Simulation summary

amorphous oxide with a metal composition of In:Ga:Zn = 2:1:2, O atom (of a hydroxyl; neighbours Zn at 1.96 Å (which has 4 O), Zn at 2.01 Å (4 O), In at 2.28 Å (6 O); H at 0.981 Å; 0.98 Å from the defect) at interstitial H (charge +1; as a hydroxyl; nearest metals Zn at 2.5 Å, Zn at 2.5 Å, Ga at 2.5 Å, In at 2.7 Å and In at 3.2 Å) | HSE06 ΔSCF on r2SCAN geometries (remark: a learned potential made the glass; without the cell's charged background, about 0.2 eV higher per unit of positive charge) | O 1s chemical shift in binding energy, referenced to the average of all O sites in the defect-free film: 1.92 eV
amorphous In-Ga-Zn oxide (In:Ga:Zn = 3:2:1), O atom (of a hydroxyl; neighbours Ga at 1.92 Å (which has 5 O), In at 2.21 Å (6 O); H at 0.968 Å; 0.97 Å from the defect) at interstitial H (charge -1; as a hydroxyl; nearest metals Ga at 2.4 Å, In at 2.8 Å, Zn at 2.9 Å, Zn at 3.0 Å and Ga at 3.6 Å) | LAK ΔSCF on r2SCAN geometries (remark: a learned potential made the glass; it may ionize in a larger cell; metals trap two of the electrons, and in HSE06 such forms are almost never as stable as charge +1; includes a lasting rearrangement of the glass; without the cell's charged background, about 0.2 eV higher per unit of positive charge) | O 1s chemical shift in binding energy, referenced to the average of all O sites in the defect-free film: 1.75 eV
rutile germanium dioxide (space group #136), As replacing Ge neighboring Sb replacing Ge, charge 0, atom: O with 1 Ge at 1.83 Å, 1 Sb at 1.91 Å and 1 As at 2.14 Å, 1.9 Å from the defect | r2SCAN ΔSCF (remark: such values missed their lab check) | O 1s core-level shift (CLS) referenced to the ideal bulk crystal: -0.64 eV | initial-state term of ΔEB(O 1s) (defective minus perfect crystal): -0.37 eV | core-hole screening component of the oxygen 1s XPS chemical shift vs. the defect-free crystal: -0.27 eV
Al2O3 on the Ga-terminated (001) face of GaAs, O atom (bonded to 1 Ga at 1.81 Å, 1 Al at 1.83 Å and 1 Mg at 1.94 Å; bonded to the added Mg; 0.3 Å into the amorphous Al2O3 from the interface) at a Ga dangling bond (backed by two As and one O) with Mg in place of the Ga (charge +2; 0.2 Å into the amorphous Al2O3 from the interface) in a stack | PBEsol ΔSCF on HSE06 geometries (remark: atoms' shifts narrowly missed their lab check; one small model of the interface; includes a wider rearrangement of the stack; atoms move off their sites; the defect has rebonded away from its first site) | change in the same atom's O 1s binding energy on introducing the defect: 0.83 eV | initial-state contribution to the O 1s core-level shift relative to the same atom without the defect: 0.70 eV | final-state (screening) contribution to the O 1s binding energy shift relative to the same atom in the defect-free structure: 0.13 eV
GeO2 film on the Ge(001) substrate, O atom (bonded to 1 H at 0.99 Å and 2 Ge at 1.88 to 1.90 Å; bonded to the added H; 4.8 Å into the amorphous GeO2 from the interface) at interstitial H (charge +1; 3.8 Å into the amorphous GeO2 from the interface) in a stack | HSE06 ΔSCF (remark: atoms' shifts narrowly missed their lab check; one small model of the interface) | change in the same atom's O 1s binding energy on introducing the defect: 2.90 eV
W(110)/amorphous HfO2/W(110) with an excess of 6.2 O atoms nm⁻², O atom (bonded to 3 W at 2.06 to 2.35 Å and 1 Hf at 2.06 Å; 2.6 Å from the defect's centre; 1.4 Å outside the electrode's outer plane) at interstitial O (1.3 Å outside the electrode's outer plane) in a stack | r2SCAN ΔSCF (remark: atoms' shifts narrowly missed their lab check; one small model of the interface; the stack has a lower, rebuilt form; includes a wider rearrangement of the stack) | change in the same atom's O 1s binding energy on introducing the defect: 0.53 eV
bare diamond(100), with symmetric dimers (2×1), O atom (bonded to C, and to C of the surface) of intact adsorbed acetic acid, coverage 0.99 per nm² | HSE06 ΔSCF on r2SCAN+rVV10 geometries (remark: not checked against measurements; a lower magnetic state wasn't used; at best metastable, as a reacted form is lower) | O 1s binding energy minus that of O bonded to C in gaseous AcOH: -0.97 eV
non-crystalline In-Zn oxide of metal composition In:Zn = 1:2, O atom (neighbours Zn at 1.86 Å (which has 4 O), Zn at 1.98 Å (3 O), In at 2.07 Å (5 O); 2.67 Å from the defect) at interstitial H (charge -1; as H on metal; nearest metals Zn at 1.6 Å, In at 2.2 Å, Zn at 2.4 Å, Zn at 3.1 Å and In at 3.3 Å) | r2SCAN ΔSCF (remark: not checked against measurements; a learned potential made the glass; usually not the lowest form at this charge; without the cell's charged background, about 0.2 eV higher per unit of positive charge) | O 1s chemical shift in binding energy, referenced to the average of all O sites in the defect-free film: -0.54 eV
amorphous In-Ga-Zn oxide (In:Ga:Zn = 4:1:1), hydroxyl's O at an O vacancy holding two H (charge +2) | r2SCAN ΔSCF (remark: a learned potential made the glass; without the cell's charged background, about 0.2 eV higher per unit of positive charge; some sites aren't minima in HSE06; some sites include a lasting rearrangement of the glass) | mean O 1s core-level binding-energy shift over 7 sites (relative to the O mean in the defect-free film): 1.63 eV | shift in O 1s core-electron binding energy (ΔCEBE) from the O average of the film without defects, minimum of 7 sites: 1.24 eV | highest of 7 site-resolved oxygen 1s binding-energy shifts, with the oxygen mean in the defect-free film taken as zero: 2.02 eV
silylated SiO2 (α-cristobalite, (101) face) with 2.4 –OSi(CH₃)₃ and 2.4 residual OH per nm², O atom (in a molecule with no bond to the surface; bonded to C; accepting an H bond from O) of intact adsorbed benzaldehyde, coverage 0.61 per nm² | r2SCAN ΔSCF on r2SCAN+rVV10 geometries (remark: not checked against measurements; one of several forms of this termination; at best metastable, as a reacted form is lower) | core-level O 1s binding-energy shift (relative to O bonded to C in gaseous benzaldehyde): -0.30 eV | initial-state part of the O 1s shift (relative to O bonded to C in gaseous benzaldehyde): 0.68 eV | final-state (screening) part of the O 1s shift (relative to O bonded to C in gaseous benzaldehyde): -0.98 eV
amorphous HfO2 on amorphous SiO2, O atom (bonded to 2 Si at 1.67 to 1.68 Å and 1 Hf at 2.38 Å; 2.6 Å from the defect's centre; 1.5 Å into the amorphous SiO2 from the interface) at interstitial H (charge -1; 1.8 Å into the amorphous SiO2 from the interface) in a stack | PBEsol ΔSCF on HSE06 geometries (remark: atoms' shifts narrowly missed their lab check; one small model of the interface) | change in the same atom's O 1s binding energy on introducing the defect: -0.53 eV | initial-state contribution to the O 1s core-level shift relative to the same atom without the defect: -0.66 eV | final-state (screening) contribution to the O 1s binding energy shift relative to the same atom in the defect-free structure: 0.13 eV
α-alumina (space group #167), Mg replacing Al neighboring a Cu interstitial, charge 0, atom: O with 3 Al at 1.84 to 1.95 Å, 1 Cu at 2.08 Å and 1 Mg at 2.09 Å, 2.1 Å from the defect | r2SCAN ΔSCF (remark: such values missed their lab check) | O 1s core-level shift (CLS) referenced to the ideal bulk crystal: -0.29 eV | initial-state term of ΔEB(O 1s) (defective minus perfect crystal): -0.04 eV | core-hole screening component of the oxygen 1s XPS chemical shift vs. the defect-free crystal: -0.25 eV
HfO2 film on the Si(001) substrate, O atom (bonded to 3 Hf at 2.00 to 2.17 Å; 2.4 Å from the defect's centre; 7.1 Å into the amorphous HfO2 from the other interface) at an O vacancy (charge 0; 6.6 Å into the amorphous HfO2 from the interface) in a stack | r2SCAN ΔSCF on HSE06 geometries (remark: atoms' shifts narrowly missed their lab check; one small model of the interface) | change in the same atom's O 1s binding energy on introducing the defect: 0.45 eV
amorphous In-Ga-Zn oxide (In:Ga:Zn = 1:2:1), O atom (neighbours Zn at 1.86 Å (which has 4 O), Zn at 1.93 Å (4 O), In at 2.08 Å (4 O); 2.63 Å from the defect) at an O vacancy holding one H (charge -1; as H on metal; the missing O was bonded to 1 In, 1 Ga and 1 Zn; nearest metals Ga at 1.6 Å, Zn at 1.7 Å, In at 2.5 Å, Zn at 3.2 Å and Ga at 3.2 Å) | LAK ΔSCF on r2SCAN geometries (remark: not checked against measurements; a learned potential made the glass; metals trap two of the electrons, and in HSE06 such forms are almost never as stable as charge +1; without the cell's charged background, about 0.2 eV higher per unit of positive charge) | O 1s chemical shift in binding energy, referenced to the average of all O sites in the defect-free film: -0.61 eV
amorphous oxide with a metal composition of In:Ga:Zn = 1:3:6, O atom (of a hydroxyl; neighbours Zn at 1.96 Å (which has 4 O), Zn at 2.00 Å (4 O), Zn at 2.21 Å (4 O); H at 0.979 Å; 0.98 Å from the defect) at interstitial H (charge +1; as a hydroxyl; nearest metals Zn at 2.4 Å, Zn at 2.4 Å, Zn at 2.6 Å, Ga at 2.8 Å and Zn at 2.8 Å) | LAK ΔSCF on r2SCAN geometries (remark: a learned potential made the glass; includes a lasting rearrangement of the glass; without the cell's charged background, about 0.2 eV higher per unit of positive charge) | O 1s chemical shift in binding energy, referenced to the average of all O sites in the defect-free film: 1.94 eV
amorphous oxide with a metal composition of In:Ga:Zn = 2:1:3, O atom (neighbours Zn at 2.07 Å (which has 4 O), In at 2.12 Å (6 O), In at 2.12 Å (6 O), Zn at 2.18 Å (4 O), Zn at 2.40 Å (5 O); 2.4 Å from the defect) at an O vacancy with one H 2.6 Å away (charge -1; as H on metal; the missing O was bonded to 3 In and 1 Zn; the metals nearest to the vacant site are In at 1.8 Å, Zn at 2.3 Å, In at 2.3 Å, In at 2.6 Å and Zn at 2.8 Å) | r2SCAN ΔSCF (remark: not checked against measurements; a learned potential made the glass; it may ionize in a larger cell; metals trap two of the electrons, and in HSE06 such forms are almost never as stable as charge +1; without the cell's charged background, about 0.2 eV higher per unit of positive charge) | O 1s chemical shift in binding energy, referenced to the average of all O sites in the defect-free film: -0.57 eV
Al2O3/Al0.25Ga0.75N(0001), O atom (bonded to 2 Al at 1.83 to 1.89 Å and 1 Ga at 1.91 Å; 2.5 Å from the defect's centre; 1.0 Å into the amorphous Al2O3 from the interface at the Ga face (0001) of Al0.25Ga0.75N) at an O vacancy (charge 0; 3.0 Å into the amorphous Al2O3 from the interface at the Ga face (0001) of Al0.25Ga0.75N) in a stack | PBEsol ΔSCF on HSE06 geometries (remark: atoms' shifts narrowly missed their lab check; one small model of the interface; the glass has partly ordered) | change in the same atom's O 1s binding energy on introducing the defect: -0.23 eV | initial-state contribution to the O 1s core-level shift relative to the same atom without the defect: 0.09 eV | final-state (screening) contribution to the O 1s binding energy shift relative to the same atom in the defect-free structure: -0.32 eV
non-crystalline In-Ga oxide of metal composition In:Ga = 3:1, O atom (of a hydroxyl; neighbours In at 2.16 Å (which has 6 O), In at 2.24 Å (4 O); H at 0.973 Å; 0.97 Å from the defect) at interstitial H (charge -1; as a hydroxyl; nearest metals In at 2.5 Å, Ga at 2.7 Å, In at 2.8 Å, In at 2.8 Å and In at 3.1 Å) | r2SCAN ΔSCF (remark: a learned potential made the glass; metals trap two of the electrons, and in HSE06 such forms are almost never as stable as charge +1; without the cell's charged background, about 0.2 eV higher per unit of positive charge) | O 1s chemical shift in binding energy, referenced to the average of all O sites in the defect-free film: 0.74 eV
adsorbate-free (100) surface of Si0.5Ge0.5 with p(2×2)-ordered tilted dimers, O atom (bonded to 2 Si of the surface) of reacted O2 (split into O (on Si) and O (on Ge and Si)), coverage 0.82 per nm² | HSE06 ΔSCF on r2SCAN+rVV10 geometries (remark: not checked against measurements; one random arrangement of the alloy; other products may be lower) | O 1s binding energy shift relative to O bonded to 2 H in gas-phase H2O: -4.21 eV
amorphous-phase Ga2O3, O atom (neighbours Ga at 1.80 Å (which has 3 O), Ga at 1.83 Å (4 O), Ga at 2.17 Å (5 O); 2.6 Å from the defect) at an O vacancy holding two H (charge 0; as two H on metals; the missing O was bonded to 3 Ga; nearest metals Ga at 1.8 Å, Ga at 1.9 Å, Ga at 2.0 Å, Ga at 2.8 Å and Ga at 3.2 Å) | r2SCAN ΔSCF (remark: not checked against measurements; a learned potential made the glass) | O 1s chemical shift in binding energy, referenced to the average of all O sites in the defect-free film: -0.23 eV
non-crystalline Ga-Zn oxide of metal composition Ga:Zn = 2:1, O atom (of a hydroxyl; neighbours Ga at 1.99 Å (which has 5 O), Ga at 2.01 Å (5 O); H at 0.966 Å; 0.97 Å from the defect) at interstitial H (charge -1; as a hydroxyl; nearest metals Ga at 2.5 Å, Ga at 2.5 Å, Ga at 2.6 Å, Ga at 3.0 Å and Ga at 3.1 Å) | r2SCAN ΔSCF (remark: a learned potential made the glass; metals trap two of the electrons; includes a lasting rearrangement of the glass; without the cell's charged background, about 0.2 eV higher per unit of positive charge) | O 1s chemical shift in binding energy, referenced to the average of all O sites in the defect-free film: 0.49 eV
amorphous oxide with a metal composition of In:Ga:Zn = 2:3:1, O atom (of a hydroxyl; neighbours Ga at 1.87 Å (which has 4 O), In at 2.19 Å (6 O); H at 0.989 Å; 0.99 Å from the defect) at interstitial H (charge -1; as a hydroxyl; nearest metals Ga at 2.5 Å, In at 2.7 Å, In at 2.8 Å, In at 3.0 Å and Ga at 3.0 Å) | LAK ΔSCF on r2SCAN geometries (remark: a learned potential made the glass; it may ionize in a larger cell; metals trap two of the electrons, and in HSE06 such forms are almost never as stable as charge +1; without the cell's charged background, about 0.2 eV higher per unit of positive charge) | O 1s chemical shift in binding energy, referenced to the average of all O sites in the defect-free film: 0.77 eV
amorphous Al2O3 on β-Ga2O3(-201), O atom (bonded to 2 Al at 1.80 to 1.83 Å and 1 Ga at 1.95 Å; 2.6 Å from the defect's centre; 1.2 Å into the amorphous Al2O3 from the interface) at an O vacancy (charge 0; 0.8 Å into the β-Ga2O3 from the interface) in a stack | PBEsol ΔSCF on HSE06 geometries (remark: atoms' shifts narrowly missed their lab check; one small model of the interface; the glass has partly ordered) | change in the same atom's O 1s binding energy on introducing the defect: 0.26 eV | initial-state contribution to the O 1s core-level shift relative to the same atom without the defect: 0.41 eV | final-state (screening) contribution to the O 1s binding energy shift relative to the same atom in the defect-free structure: -0.15 eV
adsorbate-free Co(0001), O atom (bonded to C, and to 2 Co of the surface) of intact adsorbed tBuCOOH, coverage 1.19 per nm² | r2SCAN ΔSCF on r2SCAN+rVV10 geometries (remark: not checked against measurements) | core-level O 1s binding-energy shift (relative to O bonded to C in gaseous tBuCOOH, after adding the adsorbate-free surface's work function): -0.21 eV | initial-state part of the O 1s shift (relative to O bonded to C in gaseous tBuCOOH, after adding the adsorbate-free surface's work function): 3.03 eV | final-state (screening) part of the O 1s shift (relative to O bonded to C in gaseous tBuCOOH, after adding the adsorbate-free surface's work function): -3.24 eV
SiO2 film on the Si(110) substrate, O atom (bonded to 2 Si at 1.61 to 1.65 Å with an angle of 152°; 3.4 Å from the defect's centre; 0.4 Å into the amorphous SiO2 from the interface) at interstitial O (charge 0; 0.7 Å into the Si from the interface) in a stack | r2SCAN ΔSCF on HSE06 geometries (remark: atoms' shifts narrowly missed their lab check; one small model of the interface) | O 1s CLS vs. mean BE inside defect-free a-SiO2: -0.92 eV
HfO2/SiO2/Si(001) stack with La doping in the dielectric, O atom (bonded to 1 B at 1.35 Å and 1 Si at 1.67 Å with an angle of 136°; bonded to the added B; 0.3 Å into the Si from the Si/SiO2 interface at the channel's lower face) at a Si dangling bond (backed by two Si and one O) with B in place of the Si (charge 0; 1.0 Å into the Si from the Si/SiO2 interface at the channel's lower face) in a stack | r2SCAN ΔSCF on HSE06 geometries (remark: atoms' shifts narrowly missed their lab check; one small model of the interface; includes this model's interface dipole) | O 1s XPS chemical shift from the mean line inside the amorphous SiO2 on the top face of the channel in the defect-free stack: -0.80 eV
SiO2/GaN(1-100), O atom (bonded to 3 Si at 1.79 to 1.85 Å; 4.3 Å from the defect's centre; 4.5 Å into the amorphous SiO2 from the interface) at an O vacancy (charge +2; 5.5 Å into the amorphous SiO2 from the interface) in a stack | r2SCAN ΔSCF on HSE06 geometries (remark: atoms' shifts narrowly missed their lab check; one small model of the interface) | O 1s CLS vs. mean BE inside defect-free a-SiO2: 3.12 eV
amorphous Ga-Zn oxide (Ga:Zn = 1:1), O atom (neighbours Ga at 1.83 Å (which has 4 O), Zn at 1.92 Å (3 O), Zn at 1.92 Å (4 O); 2.86 Å from the defect) at an O vacancy (charge 0; the missing O was bonded to 1 Ga and 2 Zn; nearest metals Ga at 1.5 Å, Zn at 1.6 Å, Zn at 1.7 Å, Zn at 3.5 Å and Zn at 3.6 Å) | LAK ΔSCF on r2SCAN geometries (remark: not checked against measurements; a learned potential made the glass) | O 1s chemical shift in binding energy, referenced to the average of all O sites in the defect-free film: -0.32 eV
amorphous HfO2 film on amorphous In3GaZn2O8, O atom (bonded to 3 In at 2.16 to 2.39 Å and 1 Hf at 2.19 Å; 4.6 Å from the defect's centre; 1.1 Å into the amorphous In3GaZn2O8 from the interface) at an O vacancy (charge 0; 0.5 Å into the amorphous In3GaZn2O8 from the interface) in a stack | PBEsol ΔSCF on HSE06 geometries (remark: atoms' shifts narrowly missed their lab check; one small model of the interface) | O 1s CLS vs. mean BE inside defect-free a-In3GaZn2O8: 0.09 eV | O 1s initial-state shift with respect to the average binding energy in the interior of the amorphous In3GaZn2O8 without the defect: 0.28 eV | final-state relaxation component of the oxygen 1s photoemission shift from the average line inside the amorphous In3GaZn2O8 before the defect is introduced: -0.19 eV
aminated monoclinic HfO2(001) (bridging NH2: 3.8 nm⁻², bridging OH: 3.8 nm⁻²), O atom (bonded to C) of intact adsorbed CO, coverage 0.95 per nm² | HSE06 ΔSCF on r2SCAN+rVV10 geometries (remark: not checked against measurements; the surface is metastable, as it has a lower form; less sure, as electrons probably drifted into a level that the hole pulls down) | O 1s binding energy minus that of O bonded to C in gaseous CO: -2.52 eV
non-crystalline Ga-Zn oxide of metal composition Ga:Zn = 1:2, O atom (neighbours Ga at 1.81 Å (which has 4 O), Ga at 1.82 Å (4 O), Zn at 2.01 Å (4 O); 3.4 Å from the defect) at an O vacancy holding one H (charge +1; as H on metal; the missing O was bonded to 1 Ga and 3 Zn; nearest metals Zn at 1.8 Å, Zn at 1.9 Å, Zn at 2.8 Å, Ga at 3.0 Å and Zn at 3.2 Å) | LAK ΔSCF on r2SCAN geometries (remark: not checked against measurements; a learned potential made the glass; includes a lasting rearrangement of the glass; without the cell's charged background, about 0.2 eV higher per unit of positive charge) | O 1s chemical shift in binding energy, referenced to the average of all O sites in the defect-free film: 0.08 eV
HfO2/SiO2/Si0.75Ge0.25(001) (channel strained to Si), O atom (bonded to 1 Si at 1.62 Å and 1 Sb at 2.02 Å with an angle of 151°; bonded to the added Sb; at the Si0.75Ge0.25/SiO2 interface at the channel's upper face) at a Si dangling bond (backed by one Ge, one O and one Si) with Sb in place of the Si (charge 0; 0.3 Å into the Si0.75Ge0.25 from the Si0.75Ge0.25/SiO2 interface at the channel's upper face) in a stack | r2SCAN ΔSCF on HSE06 geometries (remark: atoms' shifts narrowly missed their lab check; one small model of the interface; the alloy is an ordered stand-in) | O 1s XPS chemical shift from the mean line inside the amorphous SiO2 on the top face of the channel in the defect-free stack: -1.93 eV